First-principles data

gas-phase dipolar dissociation e⁻ + RuI(CO)2 → RuI(CO)⁻ + CO⁺ + e⁻
functional: B2GP-PLYP-D3(BJ)//ωB97X-D3(BJ)
remark: not checked against measurements
thermochemical threshold energy at 0 K: 13.56 eV

amorphous Ta2O5 with 4.7 OH per 100 Å² of surface, reaction MoOCl4 → MoOCl3* + Cl* (with one of the surface's O pulled off it and onto the Mo), 1.27 nm² cell
functional: ωB97M-V//r²SCAN+rVV10
remark: r2SCAN+rVV10 missed its lab check on barriers; a lower path may exist; one patch of a glass that a learned potential made; the slab has a lower form
transition-state energy (relative to the separated reactants): -1.32 eV

amorphous SiO2 with 4.1 OH per nm², reaction [C2F3O2]* + Hf(NMe2)4 → NMe2* + [C2F3O2]Hf(NMe2)3 (Hf(NMe2)4 = tetrakis(dimethylamido)hafnium) at a full inhibitor layer of CF3COOH (bound by CF3COOH + OH* → C2O2F3* + H2O; 3.4 per nm²), 1.45 nm² cell
functional: HSE06-D3(BJ)//r²SCAN+rVV10
remark: not checked against measurements; one patch of a glass that a learned potential made; the by-product is still bonded; the slab has a lower form
reaction energy (from the separated reactants to an intermediate that still holds the by-product): -0.74 eV

bixbyite In2O3, O-Si pair (O_{i}–Si_{In}), in its lowest form at each charge
functional: HSE06
remark: the supercell may bias an open shell's anisotropy; not checked against measurements
slope of the formation energy with tensile biaxial strain in the (001) plane (charge +2, Fermi level at the valence band top, minimum over orientations): -2 meV/%
slope of the formation energy with tensile biaxial strain in the (001) plane (charge +2, Fermi level at the valence band top, maximum over orientations): 65 meV/%
slope of the formation energy with tensile strain under uniaxial stress along [110] (charge +2, Fermi level at the valence band top, minimum over orientations): -88 meV/%
slope of the formation energy with tensile strain under uniaxial stress along [110] (charge +2, Fermi level at the valence band top, maximum over orientations): 98 meV/%

gas-phase dissociation ZnMe(hmds) → ZnMe + hmds, hmds: bis(trimethylsilyl)amido
functional: PBE0-D3(BJ)//ωB97X-D3(BJ)
remark: not checked against measurements
bond dissociation energy at 0 K: 3.92 eV

gas-phase reaction CaBr2 → CaBr + Br
functional: ωB97M(2)//PBE0-D3(BJ)
remark: not checked against measurements
bond dissociation enthalpy at 298 K: 415.2 kJ/mol

reaction Hacac* → acac* + H* on Al/Sc-terminated Al3Sc(111), Hacac: acetylacetone (enol), acac: acetylacetonate
functional: RPBE//rev-vdW-DF2
activation barrier from the adsorbed reactant: 0.57 eV
energy of the transition state relative to the gas-phase reactant: 0.40 eV

bare NiAl(110), O atom (bonded to H and C, and to Al of the surface) of intact adsorbed HCOOH, coverage 1.08 per nm²
functional: r²SCAN+rVV10
bond length O-H: 0.97 Å
bond length O-C: 1.57 Å
bond length O-Al (to the surface): 1.89 Å
height above the adsorbate-free surface's top heavy atom: 1.9 Å

gas-phase dissociative ionization e⁻ + SiCl2(NEtMe) → SiCl(NEtMe)⁺ + Cl + 2 e⁻
functional: r²SCAN-D4//ωB97X-D3(BJ)
remark: not checked against measurements
thermochemical threshold energy at 0 K: 11.08 eV

Cl-substituted β-Ga2O3(010) (rearranged, initially clean, 5.1 O replaced per nm², 2 Cl per replaced O), reaction O(surface) + 2 HCl(g) → 2 Cl(surface) + H2O(g), 1.37 nm² cell
functional: RPBE//r²SCAN+rVV10
remark: not checked against measurements; a rebuilt layer, which a real surface needn't reach
mean reaction energy (from zero up to this coverage): -1.13 eV
mean reaction energy (from 2.9 per nm² up to this coverage): -0.61 eV

individual Mo atom on the (100) surface of Cu
functional: transition-state theory on r²SCAN+rVV10
remark: this method missed its lab check on barriers
rate per path of hopping in the easiest direction (25 °C): 150000 s⁻¹
rate per path of hopping in the easiest direction (100 °C): 4.3e+06 s⁻¹
rate per path of hopping in the easiest direction (250 °C): 2e+08 s⁻¹
rate per path of hopping in the easiest direction (400 °C): 1.6e+09 s⁻¹

amorphous ZrO2 on amorphous Al2O3, O atom (bonded to 1 Al at 1.82 Å and 2 Zr at 2.05 to 2.18 Å; 1.7 Å from the defect's centre; 1.3 Å into the amorphous ZrO2 from the interface) at an O vacancy (charge +1; spin moment 1 μB; 1.7 Å into the amorphous ZrO2 from the interface) in a stack
functional: r²SCAN ΔSCF on HSE06 geometries
remark: atoms' shifts narrowly missed their lab check; one small model of the interface; the mean of any spin-split line; includes a wider rearrangement of the stack; the carrier is trapped on other atoms nearby
core-level O 1s binding-energy shift (relative to the mean line inside the amorphous ZrO2 without the defect): 0.35 eV

free pair of neutral silver and barium atoms, lowest electronic state found, the interaction energy over the bare nuclei's repulsion
functional: scalar-relativistic r²SCAN
remark: not checked against measurements
screening function (0.8 Å apart): 0.0151
screening function (0.9 Å apart): 0.0107
screening function (1 Å apart): 0.00744
screening function (1.1 Å apart): 0.00515
screening function (1.2 Å apart): 0.00359
screening function (1.3 Å apart): 0.00252

4H-SiC, Pb replacing Si (Pb_{Si}), 4H polytype, hexagonal (h) Si site, neutral, 1e20 defects/cm³, averaged over directions
functional: PBEsol (partly with r²SCAN force constants) + T-matrix and Boltzmann transport
remark: the same calculation in r2SCAN missed its lab check; from a small supercell, whose images affect the defect strongly
lattice thermal conductivity at 200 K: 170 W/(m K)
lattice thermal conductivity at 400 K: 106 W/(m K)
lattice thermal conductivity at 600 K: 77.9 W/(m K)

Si0.5Ge0.5(100)-(2×1) with the dangling bond of each dimer atom saturated by one H, reaction BuSH → SBu* + H* (by S-H scission, opening one of the surface's Si-Ge bonds; BuSH = butanethiol), 1.22 nm² cell
functional: optB88-vdW//r²SCAN+rVV10
remark: r2SCAN+rVV10 missed its lab check on barriers; a higher saddle may lie on the way; one random arrangement of the alloy; the saddle covers only part of the step
activation barrier (from the adsorbed state): 1.03 eV
transition-state energy (relative to the separated reactants): 0.52 eV

the transition state of the gas-phase ligand exchange SiH2I2 + Zn(C2H5)2 → SiHI2CH2CH3 + ZnH(C2H5), singlet path
functional: ωB97X-D3(BJ)
Zn-H distance (forming bond): 1.81 Å
Zn-H Mayer bond order (forming bond): 0.34